Simulation summary

Q: What does DFT (r2SCAN) give for a (100) slab of Ag2YbSi2 in #139 (6.2 Å thick layer)?
A: The work function is 4.1 eV.

Q: What does PET-OMat-S (machine-learned potential) give for a neutral vacancy on the silicon sublattice (next to 4 Ge) in ordered Si0.5Ge0.25Sn0.25 in #160 (pure-element reservoirs, 32-atom supercell)?
A: The formation enthalpy is 2.2 eV.

Task: estimate the SevenNet-0 (machine-learned potential) result for Hf3VCo4Si4 in Pm.
Answer: atomic volume 14 Å3/atom

Q: What does DFT (r2SCAN) give for a (10-10) slab of Ag5Au in #189 (8.6 Å thick layer)?
A: The nearest-neighbor distance averaged over all atoms is 2.807 Å, the distance between the top and bottom atomic planes of the slab is 7.055 Å and the minimum distance between any two atoms is 2.791 Å.

Q: What does evGW0@r²SCAN give for KNa3H4S4 in P1?
A: The calculated energy gap is 6.0 eV.

Q: What does DFT (r2SCAN) give for a neutral Bi vacancy (5-fold site) in a sheet of Bi2Te3 (30-atom cell)?
A: The net spin magnetization integrated over the cell is 1 Bohr magnetons and the maximum site-projected spin moment is 0.314 Bohr magnetons.

Q: What does SevenNet-l3i5 (machine-learned potential) give for AgCuAl4 in P3m1?
A: The enthalpy of formation is 0.0 eV atom⁻¹.

Q: What does PET-OMat-S (machine-learned potential) give for a selenium-for-sulfur substitution (site 2 of 4) in Zn3Mg3S4Te2 in #156 (substitution level 1/12)?
A: The ΔE_sub is 0.1 eV.